* amorphous Ga-Zn oxide (Ga:Zn = 1:5), Zn atom (bonded to 4 O; 3.71 Å from the defect) at an O vacancy holding two H (charge 0; as two H on metals; the missing O was bonded to 4 Zn; nearest metals Zn at 1.6 Å, Zn at 2.1 Å, Zn at 2.1 Å, Zn at 2.7 Å and Zn at 3.5 Å): r²SCAN (remark: not checked against measurements; a learned potential made the glass; includes a lasting rearrangement of the glass; with the core hole its sign may differ) initial-state Zn 1s core-level binding energy shift relative to the Zn average in the defect-free film -0.16 eV, Zn 1s binding energy shift in the initial-state approximation, relative to the same atom without the defect 0.20 eV